coherent, periodic (001) multilayer of perovskite-phase SrTiO3 and SrZrO3, 1/3 cation-layer sequence, fully relaxed, Pc symmetry, pseudocubic axes ordered a ≤ b
functional: DFT (PBEsol)
remark: the same calculation in r2SCAN+rVV10 missed its lab check; the cell is polar, so this may be a frozen ferroelectric's response; its force constants are noisier than usual; omits the quantum motion that keeps real SrTiO3 non-polar
soft-mode wavenumber along a: 141 cm⁻¹
polar soft-mode frequency ωSM along b: 141 cm⁻¹
soft-mode wavenumber along c: 57 cm⁻¹
proportion of the ionic dielectric response along a arising from the soft phonon: 0.06
Δε_soft/ε_ion along b: 0.06
fraction of the c-axis ionic permittivity due to the soft mode: 0.12

rutile cell of 24 TiO2 formula units with 2 Ti replaced with Sc and 1 O atom removed, lowest-energy arrangement identified, zero stress, space group P1, ideal rutile cell setting with a ≤ b
functional: DFT (LDA)
remark: the same calculation in r2SCAN+rVV10 missed its lab check; the cell is polar, so this may be a frozen ferroelectric's response; undoped rutile TiO2 comes out much too soft
soft-mode wavenumber along a: 37 cm⁻¹
polar soft-mode frequency ωSM along b: 37 cm⁻¹
soft-mode wavenumber along c: 76 cm⁻¹
proportion of the ionic dielectric response along a arising from the soft phonon: 0.48
Δε_soft/ε_ion along b: 0.44
fraction of the c-axis ionic permittivity due to the soft mode: 0.13